DFT results

[r2SCAN] SrPbHf₂O₆ (No. 44), +2% axial strain in the [001] direction: lowest optical phonon at the zone centre (negative if imaginary) = 43.66 cm⁻¹, mean electronic relative permittivity = 4.883, long-wavelength refractive index (mean over directions) = 2.210
[HSE06] GaAl3BP5 (R3m), -1% biaxial strain in the (0001) plane: calculated band gap = 1.76 eV